Simulation summary

Compound & Symmetry & System & Functional & Peak power factor with electrons [μW/(cm K²)] \\
\hline
cuprite Cu$_2$O & - & carriers: electrons & a model fitted to full electron-phonon transport (PBEsol, on bands fitted to HSE06's) & 33 \\
Al4C3 & P-3m1 & carriers: electrons & a model fitted to full electron-phonon transport (PBEsol, on bands fitted to HSE06's) & 35 \\
cubic Th3P4-type N$_4$Ti$_3$ & - & carriers: electrons & a model fitted to full electron-phonon transport (PBEsol, on bands fitted to HSE06's) & 25 \\
orthorhombic B$_3$NaSi & Pnma & carriers: electrons & a model fitted to full electron-phonon transport (PBEsol, on bands fitted to HSE06's) & 15 \\
trigonal BaMg$_2$Sb$_2$ & P-3m1 & carriers: electrons & a model fitted to full electron-phonon transport (PBEsol, on bands fitted to HSE06's) & 19 \\
orthorhombic IScTe & Pmmn & carriers: electrons & a model fitted to full electron-phonon transport (PBEsol, on bands fitted to HSE06's, with spin-orbit coupling) & 6 \\